First-principles data

Task: estimate the r2SCAN meta-GGA result for Sr<sub>3</sub>GeO<sub>5</sub> [P4/ncc].
Answer: bulk modulus under hydrostatic loading 46.9 GPa

Task: estimate the r²SCAN+rVV10 result for AgBSe<sub>2</sub> [C2/c].
Answer: bulk modulus under hydrostatic loading 11.7 GPa

Q: What does r2SCAN meta-GGA give for Hf<sub>2</sub>N<sub>2</sub>Se [Immm]?
A: The bulk modulus under hydrostatic loading is 133 GPa.

Q: What does r2SCAN meta-GGA give for Ba<sub>2</sub>IrO<sub>4</sub> [I4<sub>1</sub>/acd]?
A: The bulk modulus under hydrostatic loading is 117 GPa.

Q: What does r2SCAN meta-GGA give for Ti<sub>6</sub>Al<sub>2</sub>N [I4/mmm]?
A: The bulk modulus under hydrostatic loading is 141 GPa.

Task: estimate the r²SCAN+rVV10 result for C<sub>6</sub>H<sub>8</sub>CdClO<sub>3</sub>P [C2/c].
Answer: bulk modulus under hydrostatic loading 24.7 GPa

Task: estimate the r2SCAN meta-GGA result for ZnSnP<sub>14</sub> [Pnma].
Answer: bulk modulus under hydrostatic loading 22.6 GPa

Task: estimate the r2SCAN meta-GGA result for Sc<sub>2</sub>(HPO<sub>3</sub>)<sub>3</sub> [P6<sub>3</sub>/m].
Answer: bulk modulus under hydrostatic loading 16.4 GPa

Task: estimate the r2SCAN meta-GGA result for L21 YbPd<sub>2</sub>Sn.
Answer: bulk modulus under hydrostatic loading 111 GPa

Q: What does r2SCAN meta-GGA give for La<sub>2</sub>Zn<sub>3</sub> [Cmcm]?
A: The bulk modulus under hydrostatic loading is 41.5 GPa.

Q: What does r2SCAN meta-GGA give for Sr2Sc2O5 [C2/m]?
A: The bulk modulus under hydrostatic loading is 67.1 GPa.

Q: What does r2SCAN meta-GGA give for CaHfGe<sub>2</sub>O<sub>7</sub> [C2]?
A: The bulk modulus under hydrostatic loading is 128 GPa.

Task: estimate the r2SCAN meta-GGA result for Sc<sub>2</sub>RuAl<sub>3</sub> [P6<sub>3</sub>/mmc].
Answer: bulk modulus under hydrostatic loading 118 GPa

Task: estimate the r2SCAN meta-GGA result for FeRh<sub>5</sub>Al<sub>6</sub> [Immm].
Answer: bulk modulus under hydrostatic loading 200 GPa

Task: estimate the r2SCAN meta-GGA result for HfSn(BO<sub>3</sub>)<sub>2</sub> [R-3].
Answer: bulk modulus under hydrostatic loading 107 GPa

Q: What does r2SCAN meta-GGA give for CaAl<sub>4</sub>S<sub>7</sub> [Pmn2<sub>1</sub>]?
A: The bulk modulus under hydrostatic loading is 21.8 GPa.